## LaZnAl in P4/nmm, La-site Y, 25% Y
r2SCAN results
remark: doubtful
c: 7.513 Å

## In3AlN2As2 in Pm
r2SCAN+SOC results
average DOS within approximately ±0.4 eV of the Fermi level: 0.092 states/eV per atom

## Y₈Ge₃PS₄ in R3̄m, neutral P interstitial, 32-atom cell, from the pure elements
r2SCAN+SOC results
remark: doubtful: it includes the strain energy of another functional's geometry
E_f: 1.24 eV

## In3Ga2Te5 in I4/mmm, (110) surface, 12.1 Å film
r2SCAN+SOC results
computed energy band gap: 0.00 eV